Crystal; Space group; Functional; Remark; Bulk modulus [GPa]
ZnNi2V2O8; Cmce; MACE-MPA-0 (machine-learned potential); -; 114
Co7In; Fm-3m; LDA; -; 227
BaLu2Se3; P-3m1; MACE-MPA-0 (machine-learned potential); -; 62
Cu2Ge3O8; C2/m; GGA-PBEsol; not the ground state; 151
YCuAu4; R3m; GGA-PBEsol; -; 143
Ni3PtAs8; R-3; SevenNet-l3i5 (machine-learned potential); -; 124
Ru2PtNi; Cmmm; MACE-MPA-0 (machine-learned potential); -; 280
CrAs2; Pnnm; GGA-PBEsol; not the ground state; 118